- Ga2Al4N5P (P3m1, #156), +2.25% biaxial strain in the (11-20) plane, other dimensions held: r2SCAN meta-GGA lowest q = 0 optical phonon frequency ν_opt (minus sign if imaginary) 76.10 1/cm
- Nb3MoRu2 (P4/mmm, #123): GGA-PBEsol lowest q = 0 optical phonon frequency ν_opt (minus sign if imaginary) 89.50 1/cm
- SrRu2O6 (P-31m, #162), -1.6% biaxial strain in the (10-10) plane: GGA-PBEsol lowest q = 0 optical phonon frequency ν_opt (minus sign if imaginary) 99.91 1/cm
- L12 Ni3Si, +2.25% shear strain between [110] and [001]: MACE-MPA-0 (machine-learned potential) lowest q = 0 optical phonon frequency ν_opt (minus sign if imaginary) 161.7 1/cm